Computed values

Pb2Sb2O4BrCl in Amm2, +1.6% uniaxial strain along [001]
functional: r2SCAN
calculated band gap: 2.43 eV

Ru3RhSn8 in P422
functional: SevenNet-0 (machine-learned potential)
shear modulus (Hill average): 23.50 GPa
Young's modulus (Hill average): 65.66 GPa
highest zone-centre vibration of the computed cell: 202.1 cm⁻¹
energy of mixing from RuSn2 and RhSn2 in the I4/mcm structure: -0.635 meV/atom
Poisson's ratio (Hill average): 0.397
longitudinal speed of sound in a polycrystal: 3.852 km/s

Ag2Cu2TiTe4 in I-42m, -0.75% biaxial strain in the (001) plane
functional: r2SCAN
energy relative to the unstrained cell: 0.578 meV/atom
mean in-plane stress, positive in tension: -0.479 GPa

Ba2Ag2SeTeF2 in P4mm, +1.5% biaxial strain in the (100) plane
functional: optB88-vdW
volume: 24.9 Å³ per atom